Computed values

formula	symmetry	theory	result
GaH2Rb	I4_1/amd, no. 141	r2SCAN	density 3.36 g/cm³; energy above competing phases 53 meV/atom; cohesive energy 2.32 eV/atom
AuLi3S2	Ibam, no. 72	PBE	density 4.50 g/cm³; energy above competing phases -9 meV/atom; cohesive energy 3.39 eV/atom
MoOsTaV	F-43m, no. 216	r2SCAN	density 14.25 g/cm³; energy above competing phases 49 meV/atom; cohesive energy 6.96 eV/atom; states at Fermi level 0.269 per eV per atom
Ba3Fe2O6	P-1, no. 2	r2SCAN+U	density 4.92 g/cm³; energy above competing phases 95 meV/atom